AcInOS₂ (space group P4/nmm, no. 129) | SCAN+rVV10 | theoretical bandgap energy 1.8 eV
Re₄Fe₂PtCo₃ intermetallic (space group P4mm, no. 99) | r2SCAN+SOC | theoretical bandgap energy 0.0 eV
CuCdHgGaS₄ (space group I4̄, no. 82), cell parameters taken from CuCdHgGaSe₄ | HSE | theoretical min. direct gap 1.042 eV
NbO (niobium oxide) (space group Pm3̄m, no. 221) | N12-SX | D(E) averaged from about 0.2 eV below to about 0.2 eV above E_F 0.225 states/eV per atom
In₂NAs (space group P3m1, no. 156) | SevenNet-l3i5 (machine-learned potential) | average volume per atom 23 A^3/atom
Co₂Cu₃In₅ intermetallic (space group P3m1, no. 156), at p = 16 GPa | SevenNet-l3i5 (machine-learned potential) | average volume per atom 16 A^3/atom
Sc₂Zn intermetallic (space group I4/mmm, no. 139) | r²SCAN | ΔH_f -0.3 eV atom⁻¹
SnGeSb (space group P3̄m1, no. 164) | r²SCAN | average volume per atom 35 A^3/atom
Rb₂AgCrI₆ (rubidium silver chromium iodide) (space group P3̄m1, no. 164), NSP calculation | DFT-LDA | energy referenced to the state obtained from a ferromagnetic (FM) initial guess 1526 meV per Cr atom
Gd₂MoO₆ (gadolinium molybdenum oxide) (space group I4̄2m, no. 121), at p = 16 GPa | GGA-PBEsol | average volume per atom 13 A^3/atom
ScGaN2 (space group Cm) | DFT-LDA | theoretical bandgap energy 0.7 eV
Ga₆AsP₅ (space group R3, no. 146) | Hartree-Fock | theoretical min. direct gap 7.879 eV
Sb₄SeS₂ (space group R3̄m, no. 166) | MACE-MPA-0 (machine-learned potential) (remark: doubtful: it includes the strain energy of another functional's geometry) | ΔH_f -0.1 eV atom⁻¹
Sn₂ZrPbO₆ (tin zirconium lead oxide) (space group P4mm, no. 99) | HSE | unit cell dimension a 4.115 angstrom | c-axis lattice parameter 8.299 angstrom | crystal density 7.465 g/cm^3 | mean nearest-neighbour (NN) spacing 2.124 angstrom | shortest Zr–neighbor distance in the first coordination shell 1.993 angstrom | largest Zr–ligand distance in the first coordination shell 2.194 angstrom
SiSSe (space group P21/c), -1% uniaxial strain along [001] | rev-vdW-DF2 | threshold energy for strong absorption (10 per micrometer) 3.214 eV | 589 nm reflectivity 21.82 % | n at 589 nm 2.753 | extinction coefficient at 589 nm 0.000 | n at 193 nm 2.386 | extinction coefficient at 193 nm 1.820
Y3NiZn2Al3 (space group P-62m), -2% uniaxial strain along [0001] | GGA-PBEsol | average volume per atom 19 A^3/atom
CrSeBr (space group C2/m, no. 12), ferromagnetic alignment | LDA+U | magnetic moment per atom 1.0 μB per atom
TaNbNi₃ intermetallic (space group P4mm, no. 99) | r²SCAN | D(E) averaged from about 0.2 eV below to about 0.2 eV above E_F 0.512 states/eV per atom
Ca₂AsN₃ (space group Cmc2₁, no. 36) | MACE-MPA-0 (machine-learned potential) | lowest optical phonon frequency at Γ (imaginary shown as negative) 138.2 cm⁻¹
LuCoAl₄ intermetallic (space group Cmcm, no. 63) | PBEsol+SOC | theoretical bandgap energy 0.0 eV
Rh4CuAl3 (space group R-3m), -0.5% uniaxial strain along [1-100] | r²SCAN | average volume per atom 13 A^3/atom
CoAlNO (space group Pmc21) | LAK (remark: not the ground state; doubtful: it includes the strain energy of another functional's geometry) | ΔH_f -1.5 eV atom⁻¹
HfNi₆Ge₆ (hafnium nickel germanide) (space group P6/mmm, no. 191), (0001)-plane biaxial strain: -0.75% | MACE-MPA-0 (machine-learned potential) | strain energy 1.421 meV per atom | mean in-plane normal stress in the tension-positive convention -2.249 GPa
rhombohedral perovskite LaCrO₃ | r2SCAN+rVV10 | magnetic moment per atom 0.0 μB per atom
Si-II | r2SCAN+rVV10 | D(E) averaged from about 0.4 eV below to about 0.4 eV above E_F 0.335 states/eV per atom | energy relative to the Pm3̄m phase -45.22 meV per atom
AuCuF₆ (gold copper fluoride) (space group R3̄, no. 148) | DFT-LDA | ΔH_f -1.3 eV atom⁻¹
T′-phase La₂CuO₄, (100)-plane biaxial strain: +0.8% | MACE-MPA-0 (machine-learned potential) | strain energy 1.043 meV per atom | mean in-plane normal stress in the tension-positive convention 1.410 GPa
TiMo₃W₂PtCu (space group Pm, no. 6) | PET-OMat-S (machine-learned potential) | G_Hill 71.50 GPa | Hill-averaged Young's modulus 193.7 GPa | VRH Poisson's ratio 0.354 | polycrystalline longitudinal sound velocity 4.949 km/s | transverse elastic wave velocity in the polycrystal 2.350 km/s | elastic Debye temperature θ_D 316.2 K
In₂F₃ (indium fluoride) (space group C2/m, no. 12) | GW (G0W0 from r2SCAN) | theoretical bandgap energy 2.6 eV
CsRbH₂Cl₄ (space group I422, no. 97) | HSE06+BSE | binding energy of the lowest zero-momentum exciton 1.028 eV | energy of the first bright exciton 5.577 eV | 589 nm refractive index with excitonic contributions included 1.738
HgO (mercury oxide) (space group P3₂21, no. 154), under uniaxial strain of +2% in the [112̄0] direction | rev-vdW-DF2 | strain energy 0.623 meV per atom | uniaxial stress (tension positive) 0.742 GPa
LuSe₅ (lutetium selenide) (space group Cmcm, no. 63), at p = 4.5 GPa | TPSS | D(E) averaged from about 0.4 eV below to about 0.4 eV above E_F 0.422 states/eV per atom